Computed values

Crystal & Case & Theory & Remark & Reaction energy without zero-point or thermal corrections [eV] & Free energy of reaction, ΔG_r, at 200 °C and a partial pressure of 1 bar for each gas [eV] & Free energy of reaction, ΔG_r, at 300 °C and a partial pressure of 1 bar for each gas [eV] & Free energy of reaction, ΔG_r, at 400 °C and a partial pressure of 1 bar for each gas [eV] \\
\hline
reaction 5 ZrSi2(s) + Zr(N(CH3)2)4(g) → 2 ZrSi(s) + 8 SiC(s) + 4 ZrN(s) + 12 H2(g) & - & rev-vdW-DF2 & this method missed its lab check, putting depositions too far uphill & -7.94 & -15.69 & -16.76 & -17.86 \\
Ni(s) formation from Ni(CH2CHCH2)2(g) and 12 H2O2(g) with 6 CO2(g), 5 H2(g) and 12 H2O(g) as by-products & - & RPBE//rev-vdW-DF2 & this method missed its lab check, putting depositions too far uphill & -37.54 & -44.51 & -45.74 & -46.96 \\
reaction 3 MoO2Cl2(g) + 4 NH3(g) → Mo(s) + 2 MoOCl3(g) + 2 H2(g) + 2 N2(g) + 4 H2O(g) & - & rev-vdW-DF2 & this method missed its lab check, putting depositions too far uphill & 4.04 & 1.43 & 0.99 & 0.55 \\
the reaction WBr5(g) + 5/4 N2H4(g) → W(s) + 5/4 N2(g) + 5 HBr(g) & - & RPBE//rev-vdW-DF2 & this method missed its lab check, putting depositions too far uphill & 0.25 & -2.95 & -3.48 & -4.00 \\
reaction Pt(CH2CHCH2)2(g) + 1/2 O2(g) → Pt(s) + 2 CH2CCH2(g) + H2O(g) & - & RPBE//rev-vdW-DF2 & this method missed its lab check, putting depositions too far uphill & -0.45 & -1.83 & -2.09 & -2.35 \\
reaction Ti(C6H6)2(g) + SiH3CH3(g) → TiSi(s) + 19/9 C6H6(g) + 2 H2(g) + 1/3 CH4(g) & - & RPBE//rev-vdW-DF2 & this method missed its lab check, putting depositions too far uphill & -1.48 & -2.90 & -3.16 & -3.43 \\
reaction Ru(EtCp)(dmpd)(g) + 15 O2(g) → Ru(s) + 14 CO2(g) + 8 H2(g) + 2 H2O(g) & dmpd: 2,4-dimethylpentadienyl & optB88-vdW//rev-vdW-DF2 & this method missed its lab check, putting depositions too far uphill & -59.43 & -64.89 & -65.80 & -66.75 \\
the reaction 3/4 Co(s) + H2O2(g) → 1/4 Co3O4(s) + H2O(g) & - & optB88-vdW//rev-vdW-DF2 & not checked against measurements & -3.24 & -3.10 & -3.07 & -3.04 \\
reaction Ru(EtCp)2(g) + AlH3(N(CH3)3)(g) → RuAl(s) + 3/2 CH3CCH(g) + 23/4 C2H4(g) + HCN(g) & - & rev-vdW-DF2 & this method missed its lab check, putting depositions too far uphill & 6.02 & 0.50 & -0.57 & -1.63 \\
reaction 7 HfSi(s) + SiH3N(CH3)2(g) → 4 HfSi2(s) + 2 HfC(s) + HfN(s) + 9/2 H2(g) & - & rev-vdW-DF2 & not checked against measurements & -2.28 & -4.82 & -5.18 & -5.56 \\
reaction Ni(dmap)2(g) + 3 SiH2I2(g) → NiSi(s) + 2 SiI3OCH(CH2N(CH3)2)(CH3)(g) + 3 H2(g) & dmap: 1-dimethylamino-2-propoxide & r²SCAN+rVV10//rev-vdW-DF2 & this method missed its lab check, putting depositions too far uphill & -3.62 & -4.02 & -4.09 & -4.17 \\
the reaction 4 Ti(CH3)Cl3(g) → Ti(s) + 3 TiCl4(g) + 4 CH3(g) & - & RPBE//rev-vdW-DF2 & this method missed its lab check, putting depositions too far uphill & 6.77 & 4.70 & 4.33 & 3.96 \\